DFT results

SmCsGeSe4 (#19) | hybrid DFT (HSE06) | highest vibration at Γ, without the longitudinal shift, in HSE06: 308 cm⁻¹ | scattering efficiency of the strongest Raman line above 50 cm⁻¹ in HSE06: 1413.9 10⁻⁹ per cm and steradian | scattering efficiency of all the Raman lines above 50 cm⁻¹, longitudinal ones aside, in HSE06: 3124.7 10⁻⁹ per cm and steradian | share of the strongest Raman line in the spectrum's area, in HSE06: 45 % | frequency of the strongest Raman line in HSE06: 217 cm⁻¹